Calculated properties

Compound	Space group	Case	Method	Remark	Result
BaMo2TeO9	P21	holes	r²SCAN with spin–orbit coupling	The holes are so heavy that they may hop rather than move in bands, which the calculation assumes	S at carrier concentration 1e+18 cm⁻³ and T = 900 K 806 μV K⁻¹; S at carrier concentration 1e+19 cm⁻³ and T = 900 K 608 μV K⁻¹; S at carrier concentration 1e+20 cm⁻³ and T = 900 K 409 μV K⁻¹; S at carrier concentration 1e+21 cm⁻³ and T = 900 K 210 μV K⁻¹
Ba3Y2Cu2PtO10	C2/m	-	r²SCAN	-	percent expansion of the a axis for 1% volume expansion 0.21; percent change in lattice parameter b per 1% change in volume 0.31; percentage change in lattice constant c for a volume change of 1% 0.44